Computed values

- SiH$_4$* → SiH$_3$* + H* on Mo(110) already carrying 1.7 × 10¹⁴ (CH$_3$)$_3$CN/cm², A = 1.75 nm²: harmonic transition-state theory on optB88-vdW//rev-vdW-DF2 (remark: the same calculation in rev-vdW-DF2 missed its lab check on clean surfaces' barriers; an adsorbed state may be short-lived; no saddle was found on the path) log10 of the backward rate constant in s⁻¹ (300 °C, per site at unit coverages) 9.8